DFT results

transition-state theory on optB88-vdW//r²SCAN+rVV10 (no better than guessing on published processes) run on bare Mo(110) versus 4H-SiC(0001), with one OH on each top Si atom, initial uptake of MoO2Cl2 after the inhibitor aniline (100 Pa; a layer with a one-molecule gap in each cell wherever it stays), 10 Pa precursor partial pressure (remark: r2SCAN+rVV10 missed its lab check on sticking probabilities; first steps on ideal surfaces, not a film's selectivity; this approach missed its lab check on selectivity; uptake on Mo(110) may be too high; uptake on hydroxylated SiC is rough) finished: log₁₀ of the uptake-rate ratio of Mo(110) to hydroxylated SiC at 250 °C = 8.5, log₁₀ of the uptake-rate ratio of Mo(110) to hydroxylated SiC at 400 °C = 7.9, log₁₀ of the uptake-rate ratio of Mo(110) to hydroxylated SiC at 550 °C = 7.5